Simulation summary

At the r²SCAN on HSE06 geometries level, interstitial B in alpha-quartz SiO2 (P3221) (charge +2, spin 1/2, about C1 symmetry, nucleus: O with 2 Si at 1.61 to 1.62 Å, 3.14 Å from the atom with the most spin) (remark: this charge is never the stable one) shows a quadrupole coupling eQVzz/h of ¹⁷O of -5.10 MHz and a net spin on the atom (in its Voronoi cell) of 0.023 electrons.